1. melt-quenched amorphous InGaZnO₄ (quench rate 3 K/ps), O atom (bonded to 3 Ga at 1.86 to 1.93 Å), defect-free, quenched sample 2: LAK on r²SCAN geometries (remark: such values missed their lab check; a learned potential made the glass) oxygen-17 quadrupolar coupling C_Q 5.90 MHz
2. ferroelectric LiTaO3 (space group R3c), Ru on Li's site: DFT-HSE06 (remark: less sure for a partly filled d or f shell; an unsure finite-size correction; the carriers may be the host's own; a charge may not be stable; the host's gap is unsure) (5+/4+) defect level above the top of the valence band 0.35 eV, (5+/4+) defect level below the bottom of the conduction band 5.13 eV
3. gas-phase reaction AuMe(PH3) → AuMe + PH3: ωB97M(2)//PBE0-D3(BJ) (remark: this method missed its lab check) enthalpy of bond dissociation at 298 K 149.0 kJ mol⁻¹
4. fluorinated In₂O₃(111) surface of the bixbyite phase at a F coverage of 3.4 nm⁻², ligand transfer F* + HCl → Cl* + HF, which hands Cl to a top In atom (originally bonded to 3 O and 3 F), 1.78 nm² cell: r²SCAN+rVV10 d_Cl-In (new bond, product) 2.62 Å
5. Sr-doped polar orthorhombic HfO₂ (Pca2₁) with Sr on 3.12% of cation sites and charge-compensating vacancies on 1.56% of O sites, (001) film at +3% biaxial strain, one quasi-random Hf31SrO63 cell, uniform polarization reversal with the polar and spacer layers swapping roles: DFT (LDA) (remark: not checked against measurements) energy offset of the reversed-polarization state from the starting state, without dopant migration 11.5 meV per formula unit, P_sp (half the switching charge along c) 42.4 μC cm⁻²
6. gas-phase ion-pair formation e⁻ + Sn(NEtMe) → Sn⁻ + NEtMe⁺ (rearranged) + e⁻: r²SCAN-D4//ωB97X-D3(BJ) (remark: not checked against measurements) E_th (thermochemical, 0 K) 6.41 eV
7. the reaction cyclo[CH2CH2CH2CH2CH2CH2]* → cyclo[CH2CH2CH2CH2CH2CH]* + H* on Si-terminated C54-TiSi2(111): RPBE//rev-vdW-DF2 (remark: not checked against measurements) ΔE of reaction with adsorbates at infinite separation 0.40 eV
8. Cl/Si(100)-(2×1) at one Cl per dimer atom, GeH4 adsorbed, 1.18 nm² cell: r²SCAN+rVV10 (remark: not checked against measurements) ΔE_ads for the molecularly adsorbed state (negative = stable) -0.14 eV
9. gas-phase dissociative electron attachment e⁻ + BMe2(OtBu) → BMe2⁻ + OtBu: PBE0-D3(BJ)//ωB97X-D3(BJ) (remark: not checked against measurements) E_th (thermochemical, 0 K) 5.66 eV
10. bare Ru(0001), (cyclopentadienyl)trimethoxohafnium adsorbed on a full inhibitor layer of acetylacetone (enol) (bound by Hacac → C5H7O2* + ½ H2; 2.5 per nm²), 1.57 nm² cell, gas at 10 Pa: transition-state theory on optB88-vdW//r²SCAN+rVV10 (remark: not checked against measurements; with estimated vibrations) log₁₀ of the equilibrium fractional surface coverage of the undissociated molecule at 250 °C, reactions excluded -5.3
11. the Si adatom on Si-terminated I4/mmm Pt2Si(001), ideal cut, lowest-energy termination: PBEsol + transition-state theory with r²SCAN vibrations (remark: the same calculation in r2SCAN missed its lab check on pure metals' adatoms; this ideal face wouldn't be stable in equilibrium) lg D_defect (D in cm²/s, 300 °C) -5.3, log10 surface mass diffusivity δD [cm³/s], stoichiometric crystal, 100 °C -39.7, log10 surface mass diffusivity δD [cm³/s], stoichiometric crystal, 300 °C -29.5, log10 surface mass diffusivity δD [cm³/s], stoichiometric crystal, 400 °C -26.7
12. bare monoclinic-phase HfO₂ (1̄11) substrate, N atom (in C6H18HfN3; bonded to 2 C and Hf, and to Hf of the surface; one of 2 alike) of the adsorbed product of the step Hf(NMe2)4 → Hf(NMe2)3* + NMe2*, coverage 0.76 per nm²: r²SCAN on r²SCAN+rVV10 geometries (remark: the product may have lower forms) initial-state Bader charge of N (no core hole) -1.33 e, Bader charge of N with the core hole (hole charge included) -1.23 e, gain in QTAIM electron population of the adsorbate due to the core hole (exaggerates the charge transfer) 0.23, max–min spread in initial-state N 1s chemical shifts among like atoms 0.34 eV
13. reaction Ir(CH2CHCHCH2)Cp(g) + 15/2 chd(g) → Ir(s) + 17/2 C6H6(g) + 4 H2(g) + 3 CH4(g), chd: 1,3-cyclohexadiene: rev-vdW-DF2 (remark: this method missed its lab check, putting depositions too far uphill) reaction energy from total electronic energies -6.46 eV, ΔG at 200 °C with each gas at 1 bar -11.32 eV, ΔG at 300 °C with each gas at 1 bar -12.13 eV, ΔG at 400 °C with each gas at 1 bar -12.96 eV
14. freestanding (1̄11)-oriented monoclinic HfO₂ (P21/c) thin film with a thickness of 6 cation layers, 2×1 cell, bare, doped with 1 Si for Hf per 87 Å² cell, dopants in the middle layers: r²SCAN+rVV10 (remark: not checked against measurements) mean Si ECoN 3.9, average bond length around silicon 1.680 Å, avg. Si partial charge (Bader) 3.18 e, mean per-bond change in bond vector at large distances from the dopants 0.04 Å
15. (101̄0) surface of fluorinated wurtzite-type ZnO, 11.9 F atoms/nm², reaction Zn* + F* + CH3OH(g) → Zn(OCH3)* + HF(g) at a top Zn atom (originally bonded to 4 F and 1 O), 1.34 nm² cell: ωB97M-V//r²SCAN+rVV10 (remark: not checked against measurements; the surface is metastable, as it has a lower form) reaction energy for uptake of the ligand -0.07 eV
16. polar o-HfO₂ with 9.38% of the cations replaced by Si, stress-free, one quasi-random Hf29Si3O64 cell: r²SCAN+rVV10 (remark: the polar phase is strongly distorted) mean atomic charge of Si from Bader analysis 3.31 e, mean atomic charge of Hf from Bader analysis 2.73 e, mean atomic charge of O from Bader analysis -1.39 e
17. a-SiO₂ slab with 4.1 surface OH per nm², (cyclopentadienyl)trimethoxohafnium adsorbed on a full inhibitor layer of bis(dimethylamino)dimethylsilane (bound by SiMe2(NMe2)2 + H* → SiC4H12N* + C2H7N; 2.1 per nm²), 1.45 nm² cell, gas at 10 Pa: transition-state theory on rev-vdW-DF2//r²SCAN+rVV10 (remark: not checked against measurements; one patch of a glass that a learned potential made; the slab has a lower form; with estimated vibrations) log₁₀ of the equilibrium fractional surface coverage of the undissociated molecule at 250 °C, reactions excluded -9.5
18. solid Sn(Me)3(OH), chain structure, space group P21, an ordered model of a disordered crystal: PBE0-D4//rev-vdW-DF2 (remark: the same calculation in rev-vdW-DF2 missed its lab check on differences between like compounds; melting and decomposition are ignored; this method overstates metal-organics' vapor pressures, on average over tenfold) decimal logarithm of the saturated vapour pressure in Pa at 0 °C 0.1, decimal logarithm of the saturated vapour pressure in Pa at 25 °C 1.5, decimal logarithm of the saturated vapour pressure in Pa at 50 °C 2.6, decimal logarithm of the saturated vapour pressure in Pa at 100 °C 4.4, solid–vapour equilibrium temperature at 1 Torr 312 K
19. HfF4 adsorbed on β-Si3N4(0001) with 6.0 F and 6.0 NH per nm², coverage 0.67 per nm², intact: r²SCAN+rVV10 (remark: not checked against measurements) ΔE_ads (negative means binding) -0.77 eV
20. the gas-phase dissociation BCl2(O2CH)⁺ → BCl(O2CH) + Cl⁺: ωB97M-V//ωB97X-D3(BJ) (remark: not checked against measurements) dissociation energy D_0 6.84 eV
21. gaseous [GaH3]2, name: gallium trihydride dimer: ωB97M-V//ωB97X-D3(BJ) ionisation energy (vertical) 11.14 eV
22. reaction Mo(Cp)* → Mo* + (Cp)* on Mo(110) precovered with 10.7 O per nm², 1.12 nm² cell: rev-vdW-DF2 (remark: this method missed its lab check on clean surfaces' barriers; the layer has a lower arrangement that the search missed; the saddle has no imaginary mode on a rigid slab; the layer rearranges into a higher form than its reference, and a lower one may exist; DFT didn't follow the whole path) activation energy (E_a) relative to the adsorbed reactant state 2.77 eV
23. NiF₂ on the Ni/Si-terminated (111) surface of NiSi: r²SCAN+rVV10//rev-vdW-DF2 (remark: the same calculation in rev-vdW-DF2 missed its lab check; some starts fell apart, so it may be short-lived) binding energy to the surface (negative if bound) -4.37 eV, energy of formation from Ni(s), HF(g) and H₂(g) -2.16 eV
24. aqueous conversion of [Ru(C4H4O6)(H2O)4]⁺ (octahedral, doublet, ligand bound by 1 alcohol O and 1 carboxyl O, protonated at alcohol O and carboxyl O) to [Ru(C4H5O6)(OH)(H2O)4]⁺ (octahedral, doublet, ligand bound by 1 carboxyl O, protonated at alcohol O ×2 and carboxyl O), balanced by liquid water; ligand, in any protonation state: L-tartrate: ωB97M-V/SMD//B3LYP-D4 with no outer waters (remark: not checked against measurements) standard Gibbs energy difference (products − reactants) at 25 °C 17.0 kJ mol⁻¹